Task: estimate the r²SCAN+rVV10 result for MgCd5ZnTe7 [R3m, rhombohedral].
Answer: calculated Eg 1.3 eV

Task: estimate the r²SCAN result for LiCa2NSe [P4/mmm, tetragonal] (lattice parameters set to LiCa2NTe values).
Answer: calculated Eg (direct) 1.299 eV

Task: estimate the PET-OMat-S (machine-learned potential) result for Ti4ZnCoN2 [Amm2, orthorhombic] (biaxially strained by +2.4% in the (010) plane).
Answer: strain energy 14.30 meV atom⁻¹ and mean in-plane normal stress in the tension-positive convention 7.639 GPa

Q: What does optB88-vdW give for Al2ZrN2 [R-3m, rhombohedral]?
A: The V/N is 12 Å³/atom.

Task: estimate the PBEsol result for TaCo2Cu [P4/mmm, tetragonal].
Answer: bulk modulus K 246 GPa

Task: estimate the r²SCAN result for Si [C2/m, monoclinic] (under biaxial strain of +4.5% in the (001) plane, other dimensions fixed).
Answer: average distance from each atom to its closest neighbor 2.386 Å, distance from silicon to the closest atom in its first coordination shell 2.341 Å and maximum first-shell bond length around silicon 2.489 Å

Task: estimate the PBEsol result for MgCdZn2S4 [I-42m, tetragonal].
Answer: mean high-frequency relative permittivity 5.588 and n∞ (orientational average) 2.364

Task: estimate the HSE06 result for YRuIr [Imma, orthorhombic] (biaxially strained by -1.5% in the (001) plane).
Answer: calculated Eg 0.0 eV

Task: estimate the LDA result for Sc3AlO [Pm-3m, cubic] (remark: without LO-TO splitting).
Answer: maximum zone-center phonon frequency (no LO-TO splitting) 526 cm-1

Q: What does r²SCAN give for HfZr2O [Cmmm, orthorhombic]?
A: The V/N is 17 Å³/atom.

Task: estimate the vdW-DF result for La2NiAg [R3m, rhombohedral].
Answer: average DOS within approximately ±0.2 eV of the Fermi level 0.908 states/eV per atom and average electron speed at the Fermi level 2.752 10⁵ m/s

Task: estimate the r²SCAN result for Ni2Ga2Ge [P-3m1].
Answer: density 8.000 g/cm³, average distance from each atom to its closest neighbor 2.417 Å, lattice constant a 4.011 Å, unit cell dimension c 4.908 Å and mean Ga-site bond distance (CN = 8) 2.574 Å

Task: estimate the HSE12s result for zinc-blende BeS [F-43m] (+1% uniaxial strain along [110]).
Answer: calculated Eg (direct) 6.863 eV

Q: What does MACE-MPA-0 (machine-learned potential) give for CsRb5Cl2Br4 [C2/m, monoclinic]?
A: The polycrystalline shear wave velocity is 1.428 km/s and the θD from the mean sound velocity is 136.2 K.

Task: estimate the r²SCAN+D4 result for RbCaH2F [P4/mmm, tetragonal].
Answer: min. optical phonon freq. at Γ (imag. as negative) 74.91 cm-1, mean high-frequency relative permittivity 2.650, n∞ (orientational average) 1.628 and refractive index difference ne − no -0.032

Q: What does CAM-B3LYP give for ringwoodite (Mg2SiO4) (biaxially strained by +2% in the (110) plane)?
A: The calculated Eg (direct) is 10.00 eV.
In experiments on unstrained Mg2SiO4 (forsterite, Pnma), the band gap is 8.4 eV (single crystal).